Simulation summary

Si0.5Ge0.5(100) p(2×2) buckled-dimer surface with 4.9 HF nm⁻² adsorbed on the initially clean surface, 1.23 nm² cell
functional: r²SCAN+rVV10
remark: a rebuilt layer, which a real surface needn't reach; one random arrangement of the alloy
final-state mean Bader charge of surface germanium bonded to 1 added H: 0.26 e

Ga-Zn-O in the amorphous phase (Ga:Zn at. ratio 1:1), O atom (neighbours Ga at 1.86 Å (which has 4 O), Ga at 1.88 Å (4 O), Zn at 2.04 Å (4 O); 3.5 Å from the defect) at an O vacancy (charge 0; the missing O was bonded to 2 Ga and 1 Zn; nearest metals Ga at 1.2 Å, Ga at 1.7 Å, Zn at 2.7 Å, Ga at 3.1 Å and Zn at 3.3 Å)
functional: LAK with a full core hole on r²SCAN geometries
remark: such values missed their lab check; a learned potential made the glass
O K-edge onset energy relative to that of the same atom in the defect-free cell: -0.64 eV
change in oxygen K-edge X-ray absorption centroid energy from that of the same atom without the defect: -0.04 eV

self-trapped holes (a peroxide at charge +2) in amorphous InGaZnO4 of low density (5.53 g/cm³), Fermi level at the conduction band minimum, against the perfect film
functional: DFT-r2SCAN
remark: a learned potential made the glass; not checked against measurements, and a related check on crystals missed
σ of E_f over sites at E_F = VBM, q = +2: 0.48 eV

HCHO(ads) → CH2(ads) + O(ads) on Ru(0001) at a CO precoverage of 9.8 nm⁻², 1.02 nm² cell
functional: optB88-vdW//rev-vdW-DF2
remark: the same calculation in rev-vdW-DF2 missed its lab check on clean surfaces' barriers; any barrier to entering the layer is left out
apparent activation barrier, referenced to the gas-phase reactant: -0.05 eV

parallel bilayer of MoSi2N4 in AbBcBbA AbBcBbA stacking, under a vertical pressure of 2 GPa, sites lettered from the bottom, anions in capitals
functional: rev-vdW-DF2
remark: not checked against measurements
energy (enthalpy) relative to AbBcBbA BcCaCcB stacking: 97.69 meV per unit cell
perpendicular distance between facing atomic planes of neighbouring layers: 3.258 Å

F-43m GaSb host with silicon incorporated at 1.56% of the gallium lattice positions (2.7×10²⁰ cm⁻³), periodic array of neutral dopants, at the undoped r2SCAN+rVV10 lattice, no spin-orbit coupling
functional: LAK on r²SCAN geometries
remark: not checked against measurements; the sampled k-points may miss some valleys
Fermi level relative to the conduction band minimum: 0.415 eV

N2H4 adsorbed on Rh(211) precovered with 1.7 (Cp) per nm², 1.78 nm² cell
functional: RPBE//rev-vdW-DF2
remark: the same calculation in rev-vdW-DF2 missed its lab check on clean surfaces; the search may have missed a lower arrangement of the layer
ΔE_ads (negative for stable adsorption): -0.59 eV

RhCl* on Al/Rh-terminated RhAl(110) precovered with 7.9 CH/nm², 1.01 nm² cell
functional: RPBE//rev-vdW-DF2
remark: the same calculation in rev-vdW-DF2 missed its lab check on clean surfaces; the surface itself rearranges; the search may have missed a lower arrangement of the layer
formation energy relative to Rh(s), HCl(g) and H2(g): -1.10 eV
coverage-induced change in adsorption energy from the clean surface (positive if weaker): -1.13 eV